compound & symmetry & system & functional & theoretical maximum bandgap in the neighbourhood of the Fermi energy [eV] & theoretical energy separation between the highest filled and lowest empty states [eV] \\
\hline
K2NaInBr4 & P2/m & Tl substituting for In, 1 in 4 & DFT-HSE06 & 3.778 & 3.778 \\